1. amorphous phase of In-Ga-Zn-O with 2:3:1 cation stoichiometry, Zn atom (with a share of the trapped electrons; neighbours O at 1.90, 1.96 and 2.08 Å; nearest metal Zn at 2.62 Å; 3.04 Å from the defect) at interstitial H (charge -1; as a hydroxyl; nearest metals Ga at 2.3 Å, In at 2.8 Å, In at 2.8 Å, In at 2.9 Å and Ga at 2.9 Å): r²SCAN (remark: not checked against measurements; a learned potential made the glass; metals trap two of the electrons, and in HSE06 such forms are almost never as stable as charge +1; includes a lasting rearrangement of the glass; without the cell's charged background, about 0.2 eV higher per unit of positive charge; with the core hole its sign may differ) initial-state Zn 1s binding-energy shift (relative to its element's mean in the defect-free film) 0.92 eV, initial-state Zn 1s binding-energy shift (relative to the same atom without the defect) 0.74 eV